Calculated properties

formula & space group & case & functional & result \\
\hline
Co$_2$Al$_2$Si & P$\bar{3}$m1, No. 164 & - & r²SCAN & phonon-limited resistivity at 300 K along the best direction in r2SCAN, with any correction for spin-orbit coupling 10.44 μΩ cm \\
ZrTiC & Imma, No. 74 & spin-orbit: if heavy & r²SCAN & phonon-limited resistivity at 300 K along the best direction in r2SCAN, with any correction for spin-orbit coupling 35.87 μΩ cm; ratio of the highest to the lowest resistivity by direction in r2SCAN, with any correction for spin-orbit coupling 1.91; phonon-limited resistivity at 77 K by Ziman's formula in r2SCAN, with any correction for spin-orbit coupling 4.51 μΩ cm; rise of the phonon-limited resistivity with temperature at 300 K 0.428 % per K; Drude lifetime of the electrons at 300 K in r2SCAN, with any correction for spin-orbit coupling 27.0 fs; plasma energy in r2SCAN, with any correction for spin-orbit coupling 1.97 eV \\
Pr$_2$C$_2$H & C2/c, No. 15 & - & r²SCAN & phonon-limited resistivity at 300 K along the best direction in r2SCAN, with any correction for spin-orbit coupling 53.87 μΩ cm \\
beta-lithium aluminide & Fd$\bar{3}$m, No. 227 & - & r²SCAN & phonon-limited resistivity at 300 K along the best direction in r2SCAN, with any correction for spin-orbit coupling 39.18 μΩ cm \\
BaPd$_2$Zn$_2$ & I4/mmm, No. 139 & spin-orbit: if heavy & r²SCAN & phonon-limited resistivity at 300 K along the best direction in r2SCAN, with any correction for spin-orbit coupling 10.84 μΩ cm; ratio of the highest to the lowest resistivity by direction in r2SCAN, with any correction for spin-orbit coupling 2.38; phonon-limited resistivity at 77 K by Ziman's formula in r2SCAN, with any correction for spin-orbit coupling 2.81 μΩ cm; rise of the phonon-limited resistivity with temperature at 300 K 0.345 % per K; Drude lifetime of the electrons at 300 K in r2SCAN, with any correction for spin-orbit coupling 16.8 fs; plasma energy in r2SCAN, with any correction for spin-orbit coupling 4.66 eV \\
BaPd$_2$In$_3$ & Cmcm, No. 63 & - & r²SCAN & phonon-limited resistivity at 300 K along the best direction in r2SCAN, with any correction for spin-orbit coupling 38.90 μΩ cm \\
Sc$_2$Zr$_2$N$_3$ & C2/m, No. 12 & - & r²SCAN & phonon-limited resistivity at 300 K along the best direction in r2SCAN, with any correction for spin-orbit coupling 33.63 μΩ cm \\
Ba$_2$Pd$_3$ & Cmce, No. 64 & - & r²SCAN & phonon-limited resistivity at 300 K along the best direction in r2SCAN, with any correction for spin-orbit coupling 26.78 μΩ cm \\
Ca3AlGe3 & Imm2 & spin-orbit: if heavy & r²SCAN & phonon-limited resistivity at 300 K along the best direction in r2SCAN, with any correction for spin-orbit coupling 49.26 μΩ cm; ratio of the highest to the lowest resistivity by direction in r2SCAN, with any correction for spin-orbit coupling 4.68; phonon-limited resistivity at 77 K by Ziman's formula 16.10 μΩ cm; rise of the phonon-limited resistivity with temperature at 300 K in r2SCAN, with any correction for spin-orbit coupling 0.353 % per K; Drude lifetime of the electrons at 300 K in r2SCAN, with any correction for spin-orbit coupling 6.9 fs; plasma energy in r2SCAN, with any correction for spin-orbit coupling 2.85 eV \\
Y2NiZnSi2 & P-6m2 & spin-orbit: if heavy & r²SCAN & phonon-limited resistivity at 300 K along the best direction in r2SCAN, with any correction for spin-orbit coupling 38.75 μΩ cm; ratio of the highest to the lowest resistivity by direction in r2SCAN, with any correction for spin-orbit coupling 2.17; phonon-limited resistivity at 77 K by Ziman's formula in r2SCAN, with any correction for spin-orbit coupling 7.29 μΩ cm; rise of the phonon-limited resistivity with temperature at 300 K in r2SCAN, with any correction for spin-orbit coupling 0.367 % per K; Drude lifetime of the electrons at 300 K in r2SCAN, with any correction for spin-orbit coupling 7.3 fs; plasma energy in r2SCAN, with any correction for spin-orbit coupling 3.77 eV \\
ScTi2N2 & Immm & - & r²SCAN & phonon-limited resistivity at 300 K along the best direction in r2SCAN, with any correction for spin-orbit coupling 23.51 μΩ cm \\
Ti$_2$GaC MAX phase & - & - & r²SCAN & phonon-limited resistivity at 300 K along the best direction in r2SCAN, with any correction for spin-orbit coupling 10.80 μΩ cm \\